First-principles data

compound; theory; remark; barrier to pass through the sheet from where it lands (from above) [eV]; barrier to pass through the sheet from where it lands (from below) [eV]
single Co atom on free-standing ML h-BN with an B-rich 5-7 tilt grain boundary (B-B bonds, misorientation 21.8°); rev-vdW-DF2 on r²SCAN+rVV10 geometries; "not checked against measurements; assumes that the spin changes freely"; 1.07; 0.72